1. bixbyite In2O3 in Ia-3, Al on In's site next to Al on In's site, charge +1, spin 1/2, on the In site with 6 O at a mean 2.18 Å and the In site with 6 O at a mean 2.19 Å, about C1 symmetry, nucleus: Al with 5 O at 1.84 to 1.95 Å, part of the defect, 2.85 Å from the atom with the most spin: r²SCAN on HSE06 geometries (remark: the isotropic part lacks core polarization) ²⁷Al isotropic hyperfine coupling constant -2.73 MHz, b(²⁷Al) = (A∥ − A_iso)/2 0.45 MHz
2. NbAl3 in I4/mmm, N migration by the interstitial mechanism, in the fastest direction, within the (001) plane, under 1 bar each of NH3 and H2, as if the solution stayed dilute and no compound formed: PBEsol + harmonic transition-state theory on rescaled r²SCAN geometries and vibrations (remark: not checked against measurements) log10 permeability in atoms/(m·s) at 100 °C -12.9, log10 permeability in atoms/(m·s) at 400 °C 3.6, log10 permeability in atoms/(m·s) at 800 °C 11.4
3. bare Pt(111), ordered monolayer of the phosphonic acid C18H39O3P (R-PO(OH)2 → RPO3* + H2, R = octadecyl), 5 molecules per nm², 1 per cell: rev-vdW-DF2 (remark: this kind of calculation missed its lab check) ML thickness (top atom of uncoated substrate to top atom of film, leaving out H) 22.4 Å
4. hafnium at the coincidence-lattice interface between Ru(0001) and the O-terminated (0001) face of α-quartz SiO2, 1 solute per 0.82 nm², 13:4 surface unit cell match, twist angle 13.9°, SiO2 strain -0.9% and -0.9%: RPBE (remark: not checked against measurements; an idealized interface, with no sites tried inside the SiO2) solute binding energy at the most stable site relative to a substitutional site in bulk Ru, negative if bound -3.44 eV
5. clean hexagonal La2O3(0001), ordered monolayer of the phosphonic acid C6H7O3P (R-PO(OH)2 → RPO3H* + H*, R = phenyl, H* on a surface anion), surface density 4.99 molecules per nm², 2 in each cell: BEEF-vdW on rev-vdW-DF2 geometries (remark: this kind of calculation missed its lab check; such changes were mostly too negative; protons moved, so the layer isn't quite the equation's product; includes a rearrangement of the surface) work function shift relative to the uncoated surface, from the vacuum potential step in the absence of band bending -0.30 eV
6. clean monoclinic HfO2(-111) surface, band of the Mo-O stretch of O bonded to Mo (one mode per cell) at the reacting site after the step MoF6 → MoF5* + F*, 1.3 nm² surface cell: r²SCAN+rVV10 (remark: such values missed their lab check in r2SCAN+rVV10; other bonds also changed, which the equation doesn't show; the product may have lower forms) harmonic frequency 1062 1/cm
7. free-standing GeO2(110) thin film (rutile, P42/mnm, 6 cation layers), 2×1, bare, 1 Hf for Ge per cell (36 Å²), dopants in the topmost cation layer: LDA on r²SCAN+rVV10 geometries (remark: the same calculation in r2SCAN+rVV10 missed its lab check) segregation energy from the film's middle (negative if favorable) -0.243 eV per Hf
8. amorphous In-Ga oxide (In:Ga = 2:1), O atom (bonded to 4 In at 2.11 to 2.25 Å), defect-free, quenched sample 5: r²SCAN with semicore states (remark: such values missed their lab check; a learned potential made the glass) C_Q(¹⁷O) -2.29 MHz
9. amorphous oxide with a metal composition of In:Ga:Zn = 1:3:6, O atom (bonded to 1 Ga and 2 Zn; 3.95 Å from the defect) at an O vacancy holding two H (charge +2; as one H on metal and a hydroxyl; the missing O was bonded to 2 Ga and 1 Zn; nearest metals Ga at 1.8 Å, Ga at 1.9 Å, Zn at 2.6 Å, Zn at 3.2 Å and Ga at 3.4 Å): LAK on r²SCAN geometries (remark: such values missed their lab check; a learned potential made the glass) C_Q(¹⁷O) 4.35 MHz
10. ZnO, H–N complex (H_i–N_O), net spin moment: 1 μB for charge +1, 0 μB for charge 0, metastable defect configuration for charge 0: HISS + one-dimensional multiphonon theory with HSE06 coupling (remark: the carrier changes its orbital on the way; one vibration describes it poorly; from an extrapolated curve; near or past the s-wave limit, so it only shows fast capture; such values missed their lab check badly, and real capture can be far faster) hole-capture cross section of the 0 charge state at 300 K, direct multiphonon process 1.6e-13 cm²
11. amorphous oxide with a metal composition of In:Ga:Zn = 10:1:1, O atom (bonded to 4 In; 2.92 Å from the defect) at an O vacancy holding one H (charge +1; as H on metal; the missing O was bonded to 3 In and 1 Ga; nearest metals Ga at 1.9 Å, In at 2.3 Å, In at 2.5 Å, In at 2.8 Å and In at 3.5 Å): r²SCAN (remark: such values missed their lab check; a learned potential made the glass) C_Q(¹⁷O) 2.33 MHz, electric field gradient asymmetry parameter 0.58
12. clean RuAl(110) surface, ordered monolayer of the alkyne C14H26 (R-C≡CH → RCC* + ½ H2, R = dodecyl), surface density 3.99 molecules per nm², 1 in each cell: BEEF-vdW on rev-vdW-DF2 geometries (remark: this kind of calculation missed its lab check; r2SCAN+rVV10's magnetism here may be an artefact; such changes were mostly too negative) change in work function after coating (Δφ) -0.65 eV
13. α-Al2O3, Y–Ga complex (YAl–GaAl), charge +1, spin 1/2, about C1 symmetry, nucleus: O with 2 Al at 1.86 to 1.94 Å, 1 Ga at 1.94 Å and 1 Y at 2.13 Å, 2.32 Å from the atom with the most spin: DD-PBE0 on HSE06 geometries isotropic ¹⁷O hyperfine constant A_iso -31.6 MHz, anisotropic part b of the ¹⁷O hyperfine interaction (A∥ = a_iso + 2b) -21.1 MHz, e²qQ/h for ¹⁷O 2.86 MHz, Voronoi atomic spin population ρ 0.118 electrons
14. orthorhombic (Pca2_1) Hf0.5Zr0.5O2(001) ferroelectric capacitor with Ta-terminated TaN(111) electrodes at zero bias, 8 cation planes thick, ordered alloy, rock-salt TaN strained to fit the film, abrupt single-domain model, polarization counted from cubic fluorite, with 1 O added for each outermost cation at its top interface, polarized toward the top interface: r²SCAN+rVV10 (remark: not checked against measurements; an electrode reconstructed) zero-field out-of-plane polarisation of the structure at the film centre, referenced to the cubic fluorite phase 50.6 μC/cm2, electric displacement at the centre of the film 49.7 μC/cm2, out-of-plane strain at the film centre with respect to bulk constrained to the same in-plane lattice 0.0 %
15. hydroxylated α-cristobalite SiO2(101) (single silanols, 4.9 OH/nm²), band of the antisymmetric Ru-C stretch of C bonded to O and Ru (one mode per cell) at the reacting site before the step O-Ru(C5H5)(CO)2* + H2O → O-Ru(OH)(CO)2* + CpH (earlier: RuCpEt(CO)2 binds at O-H and loses Et as C2H6), 1.6 nm² surface cell: rev-vdW-DF2 (remark: not checked against measurements) IIR per cell (E ⊥ surface) 1.0 km/mol
16. the reaction Co(tmeda)Cl2* → Co(tmeda)Cl* + Cl* on Co/Si-terminated CoSi(100) precovered with 2.6 N(CH3)2 per nm², 1.56 nm² cell, tmeda: tetramethylethylenediamine: optB88-vdW//rev-vdW-DF2 (remark: the same calculation in rev-vdW-DF2 missed its lab check on clean surfaces' barriers; any barrier to entering the layer is left out; no saddle was found on the path) apparent barrier along the proposed path, referenced to the gas-phase reactant -2.14 eV
17. amorphous In-Ga-Zn oxide (In:Ga:Zn = 1:1:2), Zn atom (bonded to 4 O; 2.83 Å from the defect) at interstitial H (charge +1; as a hydroxyl; nearest metals Ga at 2.4 Å, Zn at 2.5 Å, Ga at 2.7 Å, Zn at 2.8 Å and In at 2.9 Å): HSE06 on r²SCAN geometries (remark: such values missed their lab check; a learned potential made the glass) ⁶⁷Zn C_Q 5.5 MHz
18. interstitial H in amorphous In-Ga oxide (In:Ga = 1:5), 180-atom sample no. 1: HSE06 + transition-state theory with r²SCAN prefactors (remark: a learned potential made the glass; the activation energy is too high, to judge by measurements) log10 of the pre-exponential factor of the diffusion coefficient in cm²/s, q = +1, from 100 to 400 °C -1.5
19. the aqueous conversion of [Sr(C2H7O7P2)(H2O)7]⁺ (capped square antiprismatic, singlet, ligand bound by 2 phosphoryl O, protonated at alcohol O and phosphoryl O ×3) to [Sr(C2H7O7P2)(H2O)4]⁺ (pentagonal bipyramidal, singlet, ligand bound by 1 alcohol OH and 2 phosphoryl O, protonated at coordinated alcohol O and phosphoryl O ×3), balanced by liquid water; ligand, in any protonation state: 1-hydroxyethane-1,1-diphosphonate: ωB97M-V/SMD//B3LYP-D4 with no outer waters (remark: not checked against measurements) standard-state Gibbs free energy change (25 °C) -14.3 kJ mol⁻¹
20. Si2CN4 in Aea2, Rh on C's site: HSE06 (remark: less sure for a partly filled d or f shell; the host's gap may be too narrow) charge-state transition level (+/0) referenced to the VBM 1.67 eV, donor ionization energy (+/0) 4.11 eV, acceptor ionization energy (0/-) 2.90 eV, charge-state transition level (0/-) under the CBM 2.88 eV, charge-state transition level (-/2-) referenced to the VBM 3.88 eV, charge-state transition level (-/2-) under the CBM 1.90 eV
21. aqueous Si-Ge scission with NH2O⁻ as the etching species (Si(GeH3)3-GeH3 cluster for SiGe), plus 3 explicit H2O, etchant conc. 1 M, proceeding associatively: ωB97M-V/SMD//B3LYP-D4 (remark: this method missed its lab check; no saddle was found, so a constrained structure stands in for it) free energy of the second transition state (Si–Ge bond breaking) relative to the isolated reactants at 25 °C 31.3 kJ mol⁻¹
22. Ge–Ge bond scission by HF2⁻ in water for the germanium model cluster GeH2(GeH3)–GeH3, direct path (no adduct), 1 extra explicit water, 1 M etchant: ωB97M-V/SMD//B3LYP-D4 (remark: this method missed its lab check; the change with temperature is unreliable; a lower path may exist; with so few waters the barrier may be far off; ωB97M-V's barriers for Ge and SiGe are far above those from measured etch rates) activation free energy at 80 °C (largest rise from the reactants or any earlier minimum) 148.8 kJ mol⁻¹, log10 k (Eyring, per bond, k in s⁻¹, 80 °C, 1 M etchant) -9.1
23. ordered Hf0.5Zr0.5O2 in Pc, #7, Ti–F complex (TiHf–FO), polar orthorhombic phase, Hf and Zr in alternate (001) planes, charge 0, spin 1/2, on the O site with 2 Hf and 1 Zr at a mean 2.11 Å, about C1 symmetry, nucleus: F with 1 Ti at 2.15 Å, 1 Hf at 2.27 Å and 1 Zr at 2.29 Å, part of the defect, 2.15 Å from the atom with the most spin: HSE06 Voronoi atomic spin population ρ 0.015 electrons, p-orbital spin population in the atom's PAW sphere 0.001 electrons
24. gallium zinc oxide (amorphous, 5 Ga per 1 Zn), O atom (bonded to 3 Ga; 3.70 Å from the defect) at interstitial H (charge -1; as a hydroxyl; nearest metals Ga at 2.4 Å, Zn at 2.5 Å, Zn at 2.5 Å, Ga at 2.6 Å and Ga at 2.7 Å): r²SCAN (remark: not checked against measurements; a learned potential made the glass; metals trap two of the electrons; includes a lasting rearrangement of the glass; without the cell's charged background, about 0.2 eV higher per unit of positive charge; with the core hole its sign may differ) ΔEB(O 1s, initial state) with respect to the pristine-film O average -0.09 eV, O 1s binding energy shift in the initial-state approximation, relative to the same atom without the defect -0.10 eV